First-principles data

r²SCAN run on β-Ga2O3 [C2/m], Be on Ga's site next to Li on Ga's site, in its lowest form at each charge (remark: not checked against measurements) finished: relaxation volume in charge state 0 = -1.2 Å3
HSE run on β-SiC, Al_Si-B_C associate, lowest-energy configuration for each charge state (remark: not checked against measurements) finished: charge-state -1 relaxation volume, Fermi level pinned to the valence band edge = 8.5 Å3, ΔV_rel (q = -1, E_F = E_C) = 8.9 Å3, gradient of formation energy against tensile biaxial strain, (001) plane, charge -1, p-type limit (E_F at VBM) = -163 meV/%, rate of change of the formation energy with uniaxial-stress tensile strain along [110], q = -1, Fermi energy at the valence band edge, lowest value over orientations = -114 meV/%, upper limit over orientations of the formation energy vs. tensile strain slope, uniaxial stress along [110], charge -1, Fermi energy at the valence band edge = -58 meV/%
r²SCAN run on alpha-Ti [P63/mmc], Nb on Ti's site next to a vacancy of Ti, in the lowest form on its migration path (remark: a rival form or path lies close; the same calculation in PBEsol missed its lab check) finished: defect relaxation volume = -5.6 Å3
r²SCAN run on CuAu-I ordered InGaAs2 [P-4m2], Sb on Ga's site, an ordered alloy, in its lowest form at each charge (remark: not checked against measurements) finished: charge-state +2 relaxation volume, Fermi level pinned to the valence band edge = 19.4 Å3, ΔV_rel (q = +2, E_F = E_C) = 50.2 Å3, gradient of formation energy against tensile biaxial strain, (001) plane, charge +2, p-type limit (E_F at VBM) = -145 meV/%, dE_f/dε under uniaxial stress ∥ [100] (tetragonal setting, tensile ε > 0, charge state +2, E_F = E_VBM) = -71 meV/%
r²SCAN (VASP) run on cubic aluminum nitride AlN [F-43m], Sb_Al at the ISF on the (111) plane, charge state 0 finished: relaxation volume at a bulk-like site far from the fault plane = 10.3 Å3
DD-r²SCAN run on alpha-Al2O3 [R-3c], C on Al's site next to Ga on Al's site, in its lowest form at each charge (remark: not checked against measurements) finished: charge-state +2 relaxation volume, Fermi level pinned to the valence band edge = 6.1 Å3, ΔV_rel (q = +2, E_F = E_C) = 22.2 Å3
r²SCAN run on HfSiO4 [I41/amd], P on Si's site next to Ti on Hf's site, in its lowest form at each charge (remark: not checked against measurements) finished: charge-state -1 relaxation volume, Fermi level pinned to the valence band edge = 2.7 Å3, ΔV_rel (q = -1, E_F = E_C) = -1.2 Å3
r²SCAN run on BN [F-43m], interstitial Ni, in the lowest form on its migration path (remark: not checked against measurements) finished: relaxation volume in charge state 0 = 15.5 Å3
RPBE run on Co [Fm-3m], interstitial Br, ferromagnetic, another low site, Br takes a site of Co and pushes that atom out, Br next to 9 Co, host Co displaced off the lattice sites, 0.48 Å from the nearest ideal Co site (remark: rough, from a coarse k-mesh) finished: defect relaxation volume = 26.8 Å3
HSEsol run on bixbyite In2O3 [Ia-3], Hf_In-Mg_In associate, lowest-energy configuration for each charge state (remark: not checked against measurements) finished: relaxation volume in charge state 0 = -5.5 Å3, biaxial strain coefficient of the defect formation energy ((001) plane, tensile positive), lowest value over all orientations, charge state 0 = 57 meV/%, maximum dE_f/dε over defect orientations for biaxial tensile strain in the (001) plane, charge state 0 = 67 meV/%, strain derivative of the defect formation energy for uniaxial stress along [110] (tensile strain positive), charge state 0, minimum over defect orientations = 15 meV/%, strain sensitivity of the defect formation energy under [110] uniaxial tensile stress, signed maximum over orientations (q = 0) = 27 meV/%
HSE run on hexagonal La2O3, Au_i center, lowest-energy structure on the migration pathway (remark: a rival form or path lies close; not checked against measurements) finished: charge-state +1 relaxation volume, Fermi level pinned to the valence band edge = 30.7 Å3, ΔV_rel (q = +1, E_F = E_C) = 31.5 Å3
HSE run on C-type Y2O3, Hf_Y-Va_O associate, lowest-energy configuration for each charge state (remark: not checked against measurements) finished: relaxation volume in charge state 0 = -4.6 Å3
HSE run on wurtzite ZnO [P63mc], Ag on Zn's site next to Si on Zn's site, in its lowest form at each charge (remark: not checked against measurements) finished: charge-state +1 relaxation volume, Fermi level pinned to the valence band edge = 6.0 Å3, ΔV_rel (q = +1, E_F = E_C) = 8.6 Å3, gradient of formation energy against tensile biaxial strain, (001) plane, charge +1, p-type limit (E_F at VBM) = -82 meV/%, rate of change of the formation energy with uniaxial-stress tensile strain along [100], q = +1, Fermi energy at the valence band edge, lowest value over orientations = -41 meV/%, upper limit over orientations of the formation energy vs. tensile strain slope, uniaxial stress along [100], charge +1, Fermi energy at the valence band edge = -13 meV/%
HSE run on rutile SnO2, In_Sn-Sb_Sn associate, lowest-energy configuration for each charge state (remark: not checked against measurements) finished: charge-state +1 relaxation volume, Fermi level pinned to the valence band edge = 2.3 Å3, ΔV_rel (q = +1, E_F = E_C) = 11.1 Å3
HSE run on zinc selenide ZnSe, Au_Zn center, lowest-energy configuration for each charge state (remark: not checked against measurements) finished: charge-state +1 relaxation volume, Fermi level pinned to the valence band edge = 7.5 Å3, ΔV_rel (q = +1, E_F = E_C) = 19.1 Å3, lowest (most negative or least positive) strain derivative of the formation energy among defect orientations, (001) biaxial tension, charge state +1, Fermi level at the valence band maximum = -56 meV/%, maximum dE_f/dε over defect orientations for biaxial tensile strain in the (001) plane, q = +1, E_F at the VBM = -9 meV/%, rate of change of the formation energy with uniaxial-stress tensile strain along [110], q = +1, Fermi energy at the valence band edge, lowest value over orientations = -56 meV/%, upper limit over orientations of the formation energy vs. tensile strain slope, uniaxial stress along [110], charge +1, Fermi energy at the valence band edge = 0 meV/%
r²SCAN run on hexagonal Hf [P63/mmc], F_i center, most favorable position, F 6-fold coordinated by Hf (remark: rough, from a coarse k-mesh) finished: defect relaxation volume = 5.1 Å3
r²SCAN run on indium phosphide InP, Cr_i center, lowest-energy structure on the migration pathway (remark: this method missed its lab check) finished: charge-state +1 relaxation volume, Fermi level pinned to the valence band edge = 11.2 Å3, ΔV_rel (q = +1, E_F = E_C) = 24.9 Å3
HSE run on Ge, S_Ge-O_i associate, lowest-energy configuration for each charge state finished: charge-state +1 relaxation volume, Fermi level pinned to the valence band edge = 17.9 Å3, ΔV_rel (q = +1, E_F = E_C) = 26.1 Å3, lowest (most negative or least positive) strain derivative of the formation energy among defect orientations, (001) biaxial tension, charge state +1, Fermi level at the valence band maximum = -117 meV/%, maximum dE_f/dε over defect orientations for biaxial tensile strain in the (001) plane, q = +1, E_F at the VBM = -99 meV/%, rate of change of the formation energy with uniaxial-stress tensile strain along [110], q = +1, Fermi energy at the valence band edge, lowest value over orientations = -135 meV/%, upper limit over orientations of the formation energy vs. tensile strain slope, uniaxial stress along [110], charge +1, Fermi energy at the valence band edge = 21 meV/%
r²SCAN run on Nb, Y_Nb center (remark: the same calculation in PBEsol missed its lab check) finished: defect relaxation volume = 9.9 Å3, slope of the defect formation energy versus biaxial strain in the (110) plane (tensile positive) = -50 meV/%, dE_f/dε (uniaxial stress ∥ [100], tensile ε > 0) = -32 meV/%
HSE run on rutile GeO2, Pd_Ge center, lowest-energy configuration for each charge state (remark: not checked against measurements) finished: charge-state -1 relaxation volume, Fermi level pinned to the valence band edge = 9.2 Å3, ΔV_rel (q = -1, E_F = E_C) = 0.7 Å3
HSE run on monoclinic HfO2 [P21/c], Sr on Hf's site next to a vacancy of O, in its lowest form at each charge (remark: not checked against measurements) finished: charge-state -1 relaxation volume, Fermi level pinned to the valence band edge = 8.3 Å3, ΔV_rel (q = -1, E_F = E_C) = 8.2 Å3
r²SCAN run on cubic Al2Y intermetallic [Fd-3m], N_i-Va_Al associate finished: Ω_rel (supercell size: 192 sites) = 6.5 Å3, minimum interatomic distance between the defect atom and Al = 1.86 Å, distance from the N defect atom to the center of the vacant site = 3.03 Å, Bader charge of the N defect atom = -2.28 e
DD-r²SCAN run on quartz (SiO2) [P3221], Ge_Si-Mg_Si associate, lowest-energy configuration for each charge state (remark: not checked against measurements) finished: charge-state -2 relaxation volume, Fermi level pinned to the valence band edge = 17.4 Å3, ΔV_rel (q = -2, E_F = E_C) = -23.9 Å3, gradient of formation energy against tensile biaxial strain, (001) plane, charge -2, p-type limit (E_F at VBM) = -90 meV/%, rate of change of the formation energy with uniaxial-stress tensile strain along [100], q = -2, Fermi energy at the valence band edge, lowest value over orientations = -57 meV/%, upper limit over orientations of the formation energy vs. tensile strain slope, uniaxial stress along [100], charge -2, Fermi energy at the valence band edge = -9 meV/%
r²SCAN run on gallium nitride GaN, Si_Ga-N_i associate, lowest-energy configuration for each charge state (remark: not checked against measurements) finished: charge-state +1 relaxation volume, Fermi level pinned to the valence band edge = 7.5 Å3, ΔV_rel (q = +1, E_F = E_C) = 13.2 Å3, gradient of formation energy against tensile biaxial strain, (001) plane, charge +1, p-type limit (E_F at VBM) = -124 meV/%, rate of change of the formation energy with uniaxial-stress tensile strain along [100], q = +1, Fermi energy at the valence band edge, lowest value over orientations = -67 meV/%, upper limit over orientations of the formation energy vs. tensile strain slope, uniaxial stress along [100], charge +1, Fermi energy at the valence band edge = 9 meV/%